DFT results

formula  system  theory  result  experimental value
β-silicon nitride  C-on-N substitution (CN) (site 1 of 2), sublattice concentration 1/24  LDA  net magnetic moment of the simulation cell (spin only) 1 μ_B; largest atomic spin magnetic moment 0.365 μ_B  -
body-centered cubic niobium metal (110)  6.9 Å thick layer  ADP (force field)  surface energy γ 1.55 J m⁻²  Nb (Im-3m): mean surface energy 2.1 J/m² (high temperature, printed temperature unit doubtful)